Computed values

With r2SCAN+rVV10, we obtain for Cs2MgGeTe4 in I-42m an electric field gradient Vzz at Te of 55.3 ×10²¹ V/m² and a quadrupole asymmetry parameter for tellurium of 0.29. Calculations on monoclinic TlNpSnSe3 (thallium neptunium tin selenide) in P21/m, No. 11 with r2SCAN+rVV10 yield an electric field gradient Vzz at Tl of 11.5 ×10²¹ V/m², a quadrupole asymmetry parameter for thallium of 0.65, an electric field gradient Vzz at Sn of -9.61 ×10²¹ V/m² and a quadrupole asymmetry parameter for tin of 0.65.